First-principles data

We ran BLYP on Rb4O8ICl3 (Imm2, orthorhombic) (remark: doubtful: it includes the strain energy of another functional's geometry) and found that its mixing energy relative to RbO2Cl and RbO2I in the Cmcm structure is 9.541 meV atom⁻¹.